First-principles data

According to r2SCAN+SOC, neutral platinum on the tantalum site in tetragonal Ta$_2$RuPt [I4/mmm] (32-atom cell) has a density of states within about 0.4 eV of the Fermi level of 0.636 states/eV per atom.
According to HSE, iodine incorporated on the selenium sublattice (site 2 of 2) in rhombohedral Y$_8$GaSe$_4$S$_3$ [R-3m] (6.25% I) has a density of states within about 0.4 eV of the Fermi level of 0.332 states/eV per atom.
According to r²SCAN, La2Pd4GaAs3 [P-4m2] has a density of states within about 0.4 eV of the Fermi level of 0.441 states/eV per atom.
At the HSE level, Pd_{Ag} (next to 2 Ag, 6 Al, 2 Mo and 2 Nb) in Al4Ag2MoNb [Pmm2, no. 25] (1 in 8) shows a density of states within about 0.4 eV of the Fermi level of 0.489 states/eV per atom.